HSE06 on r²SCAN geometries gives a Zn atom (neighbours O at 1.92, 1.94, 1.98 and 2.00 Å; nearest metal Zn at 2.88 Å; 2.71 Å from the defect) at interstitial H (charge +1; as a hydroxyl; nearest metals Zn at 2.3 Å, Zn at 2.5 Å, Zn at 2.5 Å, In at 2.6 Å and Zn at 2.7 Å) in amorphous In-Zn oxide (In:Zn = 1:2) (remark: such values missed their lab check; a learned potential made the glass) a quadrupole coupling C_Q of ⁶⁷Zn of 21.6 MHz and a field-gradient asymmetry η of 0.78.
r²SCAN ΔSCF predicts that an In atom (with a share of the trapped electrons; neighbours O at 2.11, 2.12 and 2.17 Å; nearest metal In at 2.90 Å; 3.02 Å from the defect) at interstitial H (charge -1; as a hydroxyl; nearest metals Ga at 2.4 Å, In at 2.5 Å, In at 2.8 Å, In at 3.0 Å and In at 3.6 Å) in In-Ga-Zn oxide (amorphous, 3:2:1 metal atomic ratio) (remark: not checked against measurements; a learned potential made the glass; it may ionize in a larger cell; metals trap two of the electrons, and in HSE06 such forms are almost never as stable as charge +1; without the cell's charged background, about 0.2 eV higher per unit of positive charge) has a core-level In 3d binding-energy shift (relative to its element's mean in the defect-free film) of -0.79 eV.
r²SCAN+rVV10 gives the reaction Si-O + HCl → Si-Cl + H-O of one molecule with one Si-O bond in amorphous Si4O5N2 (at one 1.64 Å bond picked as typical, with the attacked Si bonded to 3 O and 1 N, and the leaving O to 2 Si at an angle of 117° to the bond) (remark: a learned potential made the glass) a calculated gap of the cell at Γ (before the molecule comes) of 3.99 eV, a calculated gap of the cell at Γ (with the molecule beside it, before it reacts) of 3.98 eV, a calculated gap of the cell at Γ (at the transition state) of 3.97 eV and a calculated gap of the cell at Γ (in the product) of 4.12 eV.
r²SCAN + one-dimensional multiphonon theory with HSE06 coupling gives Ni in an interstitial position in monoclinic hafnium(IV) oxide (net spin 1 μB at charge +3 and 0 μB at charge +2) (remark: the host also self-traps holes; from an extrapolated curve; the repulsion is overstated; depends on where the coupling is taken; such values missed their lab check badly, and real capture can be far faster) a direct multiphonon capture cross-section at 300 K (hole capture at charge +2) of 7.6e-24 cm².
DFT-r2SCAN gives an O atom (bonded to 1 In, 1 Ga and 1 Zn; 2.82 Å from the defect) at an O vacancy holding two H (charge +2; as one H on metal and a hydroxyl; the missing O was bonded to 4 Zn; nearest metals Zn at 1.8 Å, Zn at 2.1 Å, Zn at 2.7 Å, Zn at 2.9 Å and Ga at 3.5 Å) in In-Ga-Zn oxide (amorphous, 1:3:6 metal atomic ratio) (remark: not checked against measurements; a learned potential made the glass; without the cell's charged background, about 0.2 eV higher per unit of positive charge; with the core hole its sign may differ) an initial-state O 1s binding-energy shift (relative to its element's mean in the defect-free film) of 0.38 eV and an initial-state O 1s binding-energy shift (relative to the same atom without the defect) of 0.33 eV.
PBEsol on HSE06 geometries predicts that a defect pair of an Al dopant on a Ti site and a F dopant on an O site in anatase titanium(IV) oxide (charge +1, spin 1/2, about C1 symmetry, nucleus: Al with 5 O at 1.84 to 1.94 Å and 1 F at 1.90 Å, part of the defect, 1.94 Å from the atom with the most spin) (remark: a lower, rearranged state exists; the sign means little, as η is near 1) has a quadrupole coupling eQVzz/h of ²⁷Al of -3.00 MHz.
harmonic transition-state theory on rev-vdW-DF2 predicts that the reaction AlH3(N(CH3)3)* → AlH2(N(CH3)3)* + H* on Al-terminated RuAl(100) precovered with 1.9 chd per nm² (1.61 nm² cell, chd: 1,3-cyclohexadiene) (remark: this method missed its lab check on clean surfaces' barriers; may be too fast, as any rise to the separated fragments isn't counted) has a log10 of the forward rate constant in s⁻¹ (200 °C) of 5.9, a log10 of the forward rate constant in s⁻¹ (300 °C) of 7.2, a log10 of the forward rate constant in s⁻¹ (400 °C) of 8.1 and a log10 of the reaction probability per collision from the gas (300 °C, if the layer doesn't block it) of 0.0.
PBEsol ΔSCF on r²SCAN+rVV10 geometries predicts that an S atom (in SH; bonded to H, and to 2 Ga of the surface) of reacted H2S (split into SH (on Ga) and H (on O)) on bare β-Ga2O3(010) (coverage 0.73 per nm²) (remark: its lab check passed, but had no case like this; the surface is metastable, as it has a lower form; other products may be lower) has a core-level S 2p3/2 binding energy (from the vacuum level of the adsorbate-free surface, calibrated to one measured line) of 168.98 eV.
r²SCAN-D4/SMD//B3LYP-D4 with no outer waters predicts that the aqueous ligand exchange [Ir(H2O)6]³⁺ + C3H2O4²⁻ → [Ir(C3H2O4)(H2O)4]⁺ + 2 H2O (ligand, in any protonation state: malonate) (remark: the same calculation in ωB97M-V/SMD missed its lab check; the method's mean absolute error on like measurements is 10.1 log units) has a log10 of the binding constant at 25 °C of 28.9.
DFT-r2SCAN predicts that an O atom (bonded to 2 In and 2 Zn; 2.97 Å from the defect) at an O vacancy holding two H (charge 0; as two H on metals; the missing O was bonded to 1 In and 2 Zn; nearest metals Zn at 2.0 Å, In at 2.1 Å, Zn at 2.3 Å, In at 3.4 Å and In at 3.4 Å) in amorphous In-Zn oxide (In:Zn = 2:1) (remark: not checked against measurements; a learned potential made the glass; with the core hole its sign may differ) has an initial-state O 1s binding-energy shift (relative to its element's mean in the defect-free film) of 0.12 eV and an initial-state O 1s binding-energy shift (relative to the same atom without the defect) of -0.24 eV.
PBEsol at r²SCAN's lattice predicts that a defect pair of a Mg dopant on a Ga site and Be in an interstitial position in gallium mononitride (charge +1, Cs symmetry) has a mean distance from Be to 3 N neighbours (for the defect's Be) of 1.686 Å.
DFT-r2SCAN gives (B, Lu) co-doped layered hexagonal AlN with 4.17% B and 4.17% Lu on the cation sites, layers held flat (stress-free, one quasi-random Al44B2Lu2N48 cell) (remark: not checked against measurements) a lattice constant a of 3.279 Å and a lattice constant c of 4.244 Å.
optB88-vdW//rev-vdW-DF2 gives CH3CHI* on dmbd-precovered Ru(0001) (1.3 dmbd/nm²) (1.59 nm² cell, dmbd: 2,3-dimethylbutadiene) (remark: the same calculation in rev-vdW-DF2 missed its lab check on clean surfaces; the clean surface's cell may differ in width) a change in adsorption energy from the clean surface (positive if weaker) of 0.05 eV.
PBEsol on HSE06 geometries predicts that B on Si's site next to interstitial F in zinc-blende SiGe (F-43m) (an ordered alloy, charge -1, spin 1/2, about C3v symmetry, nucleus: Ge with 1 F at 2.20 Å and 3 Si at 2.36 Å, with the most spin) (remark: this charge is never the stable one; probably depends on the cell's size; the isotropic part lacks core polarization) has an isotropic ⁷³Ge hyperfine coupling a of -46.6 MHz and an axial ⁷³Ge hyperfine coupling b (A∥ = a + 2b) of -10.2 MHz.
DD-r²SCAN predicts that Ni on Y's site in cubic Y2O3 (Ia-3) (on the Y site with 6 O neighbours at a mean 2.28 Å, net spin 1 μB at charge +2 and 0 μB at charge +1, in a metastable form at charge +2) (remark: the same atoms are lower as another defect; the carrier moves to other atoms on the way, and a lower barrier may exist; the host also self-traps holes; such barriers missed their lab check, and real ones can be far lower) has a classical capture barrier from the configuration-coordinate curves (hole capture at charge +1) of 0.03 eV and a Marcus capture barrier (hole capture at charge +1) of 0.00 eV.
DFT-r2SCAN predicts that an O vacancy in the near-interface region of SiO2 on strained Si0.75Ge0.25(001) (matched to Si) (0.9 Å into the Si0.75Ge0.25 from interface 1, total charge 0, reaction: Si-Si + HCl → Si-Cl + H-Si) (remark: one path at one site in one model; an end point may not be fully relaxed; not checked against measurements) has a reaction energy (final less initial state) of -1.15 eV.
DD-PBE0 on HSE06 geometries gives a defect pair of a P dopant on a Ge site and an Y dopant on a Ge site in α-quartz germanium(IV) oxide (P3121, trigonal) (charge +1, spin 1/2, about C1 symmetry, nucleus: Ge with 4 O at 1.74 Å, 4.42 Å from the atom with the most spin) (remark: a lower, rearranged state exists) a quadrupole coupling eQVzz/h of ⁷³Ge of 8.31 MHz and a net spin on the atom (in its Voronoi cell) of 0.000 electrons.
HSE06 ΔSCF on r²SCAN+rVV10 geometries gives a surface Zn atom (bonded to 3 O, and to Cl of the adsorbate; level with the adsorbate-free surface's top heavy atom; Zn-O 1.94 to 2.08 Å, Zn-adsorbate Cl 2.29 Å) beside reacted HCl (split into Cl (on Zn) and H (on O)) on pristine wurtzite ZnO(10-10) (coverage 0.75 per nm²) (remark: its lab check passed, but had no case like this; its calibration, in a metal, may not carry over; other products may be lower) a core-level Zn 2p3/2 binding energy (from the vacuum level of the adsorbate-free surface, calibrated to one measured line) of 1027.08 eV.
HSE06 ΔSCF on r²SCAN+rVV10 geometries predicts that an I atom (bonded to Hf, and to Zr of the surface; I-Hf 2.93 Å, I-surface Zr 3.20 Å) of intact adsorbed HfI4 on bare monoclinic-phase ZrO2 (-111) substrate (coverage 0.75 per nm²) (remark: its lab check passed, but had no case like this) has a core-level I 3d5/2 binding energy (from the vacuum level of the adsorbate-free surface, calibrated to one measured line) of 624.05 eV.
r²SCAN+rVV10 gives an α-In2Se3-type monolayer of In2SSe2 (S-In-Se-In-Se from the bottom) (the polar form is the one with its fourfold metal below, in a form with the polarity reversed, on its own relaxed lattice) (remark: not checked against measurements) an energy relative to the polar form of 6.78 meV per 5-atom cell.
r²SCAN+rVV10 predicts that the band of the O-H stretch of weakly hydrogen-bonded OH bonded to Si (6 modes per cell) at the reacting site after the step O-H* + MoO2Cl2 → O-MoO2Cl* + HCl on 4H-SiC(0001) surface with each topmost Si atom terminated by one OH group (1.0 nm² cell) (remark: an idealized termination; the product may have lower forms) has a harmonic wavenumber of the band's lowest mode of 3690 cm-1 and a harmonic wavenumber of the band's highest mode of 3724 cm-1.
r²SCAN+rVV10 gives the etch step (*Ge)SiHF2 → *GeF + SiHF(g) (SiHF leaving) on slab of Ge(111) whose top-layer atoms are each capped with one H (1.25 nm² cell) (remark: the saddle covers only part of the step; the saddle may be that of another motion; so low a frequency is only rough) a lower bound on the transition state's imaginary frequency of 56 cm-1.
binary-encounter-Bethe (BEB) theory on Hartree-Fock orbitals with an ωB97M-V threshold gives gaseous Te(NMe2) (name: (dimethylamido)tellurium) (remark: not checked against measurements; its ionization threshold is unsure) a total electron-impact ionization cross section at 8 eV of 0.0826 Å².
DFT-r2SCAN predicts that an O atom (bonded to 3 In; to 4 In without the defect; 3.41 Å from the defect) at interstitial H (charge -1; as H on metal; nearest metals In at 1.7 Å, In at 2.5 Å, In at 3.1 Å, In at 3.3 Å and In at 3.4 Å) in amorphous In-Zn-O with In:Zn = 5:1 (remark: not checked against measurements; a learned potential made the glass; usually not the lowest form at this charge; includes a lasting rearrangement of the glass; without the cell's charged background, about 0.2 eV higher per unit of positive charge; with the core hole its sign may differ) has an initial-state O 1s binding-energy shift (relative to its element's mean in the defect-free film) of 0.19 eV and an initial-state O 1s binding-energy shift (relative to the same atom without the defect) of 0.02 eV.